Calculated properties

compound  symmetry  case  theory  remark  result
ordered Ge0.1Si0.9  Cm, monoclinic  -  PET-MAD-S 1.6 (machine-learned potential)  without LO-TO splitting  highest zone-center phonon frequency 505 cm⁻¹
Ba3GeSe4  Pm-3m, cubic  same cell size and shape as Ba3GeS4  PBEsol  -  mean distance to the nearest neighbour 3.096 Å; mean distance from the Se site to its 6 nearest neighbours 3.096 Å
Si7Ge  Cm  -  HSE06@PBE  -  calculated band gap 0.9 eV
Mg2ZnO3  P-6m2, hexagonal  +0.5% isotropic strain within the (0001) plane  mBJ  -  hole mass (harmonic mean over directions) 2.671 m_e
Ta3Nb5N8  Imm2  +2.4% uniaxial strain along [001], other dimensions held  LAK  -  density of states within about 0.4 eV of the Fermi level 0.162 states/eV per atom
ZrTiS2Se2  P3m1  -  PBE+D3(BJ)-ATM  -  bulk modulus 36 GPa
SnGeS4  -  sheet, on the lattice of SnGeSe4  revPBE  -  electron affinity 5.7 eV
SnSSe  Cc, monoclinic  under uniaxial strain of -0.8% in the [010] direction  PBEsol  -  volume 29 Å³ per atom
NbSn2S6  P-3m1, trigonal  same cell size and shape as VSn2S6  PBE+D3(BJ)  -  density of states within about 0.2 eV of the Fermi level 0.263 states/eV per atom
PbHgS2  R3m, rhombohedral  -  LDA  doubtful: it includes the strain energy of another functional's geometry  formation energy -0.3 eV per atom
cadmium gallate  I-4, tetragonal  external pressure of 4 GPa  PBEsol  -  hole mass (harmonic mean over directions) 0.747 m_e
NbCu  Pm-3m, cubic  -  PBEsol  -  mean Fermi velocity 4.198 10⁵ m/s
HfSSe  P3m1, trigonal  shear strain of +2.25% between the [1-100] and [0001] directions  PBE+D3(BJ)  -  lowest optical phonon at the zone centre (negative if imaginary) 110.2 cm⁻¹
TiCrSe2  P-3m1  -  PBE  -  volume 18 Å³ per atom
phosphorus  Cmce, orthorhombic  +2.4% isotropic strain within the (010) plane  PBE+D3(BJ)  -  lowest optical phonon at the zone centre (negative if imaginary) 104.6 cm⁻¹
In2SeS  P-3m1  -  HSE06@PBE  -  calculated band gap 1.2 eV